formula	symmetry	system	measured	theory	remark	γ_surf [J/m2]
hcp lutecium	-	(112̄0)-oriented surface, 5.2 Å thick layer	-	DFT-r2SCAN	-	1.22
chalcopyrite CuInSe2	I-42d	(110) surface, 4.1 Å film	-	DFT (LDA)	-	0.50
wurtzite indium monoarsenide	-	(101̄0)-oriented surface, 11.3 Å thick layer	InAs (F-43m): surface energy = 0.43 J/m² (single crystal, (110) face, indentation)	DFT-PBE	-	0.38
AuCu3-type In₃Sc	No. 221	(111)-oriented surface, 12.9 Å thick layer	-	DFT-PBEsol	-	0.71
AlMnVB₂	No. 38	(010)-oriented surface, 8.7 Å thick layer	-	SevenNet-0 (machine-learned potential)	-	2.58
Ga3PAsSb	Imm2	(100) surface, 4.0 Å film	-	DFT-PBE	-	0.42
InYAl2N4	P3m1	(11-20) surface, 6.8 Å film	-	DFT-PBE	-	0.95
B2 ScAg	Pm-3m	(110) surface, 7.2 Å film	-	revPBE	doubtful: it includes the strain energy of another functional's geometry	1.05
tetrataenite (NiFe)	-	(110)-oriented surface, 3.5 Å thick layer	-	DFT-PBEsol	-	2.71
Sn₂GeSTe₂	No. 156	(112̄0)-oriented surface, 4.2 Å thick layer	-	DFT-PBE	doubtful: it includes the strain energy of another functional's geometry	0.12
C54-titanium disilicide	-	(001)-oriented surface, 6.4 Å thick layer	-	RPBE	doubtful: it includes the strain energy of another functional's geometry	1.75
4H-zinc monosulfide	-	(112̄0)-oriented surface, 5.8 Å thick layer	-	DFT-PBE	-	0.42